Simulation summary

r2SCAN meta-GGA predicts that SrMnPdAs₂ (I4̄m2, No. 119) has an elastic modulus c11 of 127 GPa, an elastic modulus c12 of 33.4 GPa, an elastic modulus c13 of 50.2 GPa, an elastic modulus c33 of 60.8 GPa, an elastic modulus c44 of 25.4 GPa and an elastic modulus c66 of 28.2 GPa.
r2SCAN meta-GGA gives Hf2ZrPd3 (P4/mmm) an elastic modulus c11 of 172 GPa, an elastic modulus c12 of 134 GPa, an elastic modulus c13 of 113 GPa, an elastic modulus c33 of 202 GPa, an elastic modulus c44 of 33.4 GPa and an elastic modulus c66 of 43.7 GPa.
r2SCAN+rVV10 gives Sr₂CeThAs₄ (P2/m, No. 10) an elastic modulus c44 of 47.5 GPa, an elastic modulus c55 of 47.4 GPa, an elastic modulus c66 of 42.4 GPa, an elastic modulus c15 of -15.7 GPa, an elastic modulus c25 of 15.6 GPa and an elastic modulus c35 of 0.1 GPa.
r2SCAN+rVV10 gives CoVSe₄ (Cm, No. 8) an elastic modulus c46 of -17.2 GPa.
r2SCAN meta-GGA gives DyMg₃ (Fm3̄m, No. 225) an elastic modulus c11 of 63.0 GPa, an elastic modulus c12 of 33.2 GPa and an elastic modulus c44 of 46.8 GPa.
r2SCAN meta-GGA predicts that YNi₆Ge₄ (P6̄m2, No. 187) has an elastic modulus c11 of 239 GPa, an elastic modulus c12 of 138 GPa, an elastic modulus c13 of 116 GPa, an elastic modulus c33 of 256 GPa and an elastic modulus c44 of 66.3 GPa.
r2SCAN meta-GGA gives Zr3Co4Ge2Si2 (Immm) an elastic modulus c11 of 275 GPa, an elastic modulus c12 of 120 GPa, an elastic modulus c13 of 75.8 GPa, an elastic modulus c22 of 282 GPa, an elastic modulus c23 of 90.1 GPa and an elastic modulus c33 of 330 GPa.
r2SCAN+rVV10 predicts that NbSeBr3 (P2/c) has an elastic modulus c11 of 30.1 GPa, an elastic modulus c12 of 5.5 GPa, an elastic modulus c13 of 7.7 GPa, an elastic modulus c22 of 32.2 GPa, an elastic modulus c23 of 7.0 GPa and an elastic modulus c33 of 62.9 GPa.
r2SCAN+rVV10 predicts that C30H34O2 (P-1) has an elastic modulus c24 of 0.3 GPa, an elastic modulus c25 of 1.4 GPa, an elastic modulus c26 of 0.7 GPa, an elastic modulus c34 of -3.8 GPa, an elastic modulus c35 of -2.0 GPa and an elastic modulus c36 of -0.4 GPa.
r2SCAN+U gives CrSnO₂ (P6₃/mmc, No. 194) an elastic modulus c11 of 270 GPa, an elastic modulus c12 of 102 GPa, an elastic modulus c13 of 62.6 GPa, an elastic modulus c33 of 353 GPa and an elastic modulus c44 of 35.0 GPa.
r2SCAN meta-GGA gives LaNi₂SbN (Cmcm, No. 63) an elastic modulus c44 of 68.7 GPa, an elastic modulus c55 of 66.7 GPa and an elastic modulus c66 of 41.5 GPa.
r2SCAN+rVV10 gives C10H14MnO9 (P-1) an elastic modulus c11 of 46.5 GPa, an elastic modulus c12 of 18.9 GPa, an elastic modulus c13 of 27.7 GPa, an elastic modulus c22 of 35.3 GPa, an elastic modulus c23 of 19.4 GPa and an elastic modulus c33 of 65.0 GPa.